r2SCAN+rVV10 predicts that a surface O atom (bonded to H and Hf, and to Ru of the adsorbate; accepting an H bond from O; 0.1 Å above the adsorbate-free surface's top heavy atom) beside the adsorbed product of the step Ru(chd)(CO)3 → Ru(chd)(CO)2* + CO (chd = 1,3-cyclohexadiene) on hydroxylated (-111) surface of monoclinic HfO2 with 2.3 terminal and 2.3 bridging OH groups per nm² (coverage 0.76 per nm²) (remark: the product may have lower forms) has a length of the O–H bond of 0.96 Å, a length of the O–Hf bond of 2.09 Å, a surface–adsorbate O–Ru bond length of 2.23 Å and a hydrogen-bond distance to the H of the donor O–H group of 2.29 Å. r2SCAN with semicore states predicts that an O atom (bonded to 1 In and 3 Zn at 1.93 to 2.16 Å) in amorphous In-Ga-Zn-O (In:Ga:Zn = 4:1:1) (defect-free, quenched sample 1) (remark: such values missed their lab check; a learned potential made the glass) has an oxygen-17 quadrupolar coupling C_Q of 2.82 MHz. PBEsol + Boltzmann transport with a constant mean free path predicts that CaNiN (P4_2/mmc) (r2SCAN structure) (remark: the same calculation in r2SCAN missed its lab check; so anisotropic that a polycrystal's value can lie far from the mean; numerically unsure, as it hardly conducts in one direction) has an apparent carrier concentration from the magnitude of the mean Hall coefficient at 295 K of 2.76 ×10²² cm⁻³. r2SCAN+rVV10 gives a single Ar atom interacting with a free-standing graphene sheet with one C vacancy (in its physisorption well) an absolute height relative to the sheet midplane of 3.27 Å, a distance to the defect center projected onto the sheet plane of 0.56 Å, an Ar Bader charge of 0.00 e, a nearest-neighbor distance from guest Ar to sheet C of 3.45 Å, a maximum atomic displacement Δr_max within the membrane of 0.04 Å and a M_tot (spin) of 2 μB. ωB97M-V//ωB97X-D3(BJ) gives bond cleavage in isolated W(CO)4(N2)⁻ giving W(CO)4⁻ + N2 (remark: not checked against measurements) a dissociation energy D_0 of 0.97 eV. scalar-relativistic Hartree-Fock gives a two-atom system of uncharged Ag and In in free space (lowest electronic state found, relative to the separate atoms) (remark: not checked against measurements) an interatomic potential at 1.4 Å of 49.47 eV, an interatomic potential at 1.5 Å of 32.12 eV, an interatomic potential at 1.6 Å of 20.91 eV, an interatomic potential at 1.8 Å of 8.848 eV, an interatomic potential at 2 Å of 3.644 eV and an interatomic potential at 2.2 Å of 1.247 eV. RPBE predicts that the (111)-oriented CoSi2–O–CoSi2 sandwich with Si-terminated CaF2-structure leads and 14.7 interlayer atoms per nm² (listed from the bottom up, close-packed rows parallel, the two leads twinned) (remark: the same calculation in r2SCAN missed its lab check; an idealized interface; the parted faces rebuild) has a work of separation along the weakest cleavage plane of 0.73 J m⁻². LC-ωPBE-D3(BJ)/SMD//B3LYP-D4 gives the aqueous oxidation of the Si-Ge bond of Si(GeH3)(OH)2-GeH3 (a cluster model of SiGe) by Cl2 (3 further explicit waters, etchant at 1 mol/L, one-step oxidation) (remark: this method missed its lab check) a complexation free energy at 25 °C (reactant complex minus separated reactants) of 15.6 kJ mol⁻¹, a transition-state free energy relative to infinitely separated reactants at 25 °C (Si–Cl and Ge–Cl bonds form as Si–Ge and Cl–Cl bonds break) of 90.6 kJ mol⁻¹ and a relative Gibbs energy of the post-reaction complex (25 °C, separated reactants as zero) of -361.2 kJ mol⁻¹.